DFT results

rock salt ZnO with Li on 4.17% of the cation sites and Ga on 4.17% of the cation sites (stress-free, one quasi-random Zn44Li2Ga2O48 cell) was studied in LDA (remark: the same calculation in r2SCAN+rVV10 missed its lab check), where its energy relative to the wurtzite phase equals 189.8 meV per formula unit.